We ran r2SCAN + Landauer transport on P at the Σ17 (530)[001] symmetric tilt grain boundary in bcc Mo (interstitial, 1.15 solute atoms per nm²) (remark: this method missed its lab check on pure metals' clean boundaries; may not be converged) and found that its impurity-induced excess boundary resistance (resistance × area) is -0.017 fΩ m², its area-normalized resistance is 0.843 fΩ m², its average reflection probability R is 50.2 % and its Landauer conductance per unit area is 0.5955 ×10¹⁵ S/m².